Computed values

compound  symmetry  theory  remark  result
Ag8In  I4/mmm  r²SCAN+SOC  -  D(E) averaged from about 0.2 eV below to about 0.2 eV above E_F 0.261 states/eV per atom
SrGa4O7  C2/c  hybrid DFT (HSE06)  doubtful: it includes the strain energy of another functional's geometry  enthalpy of formation -2.2 eV/atom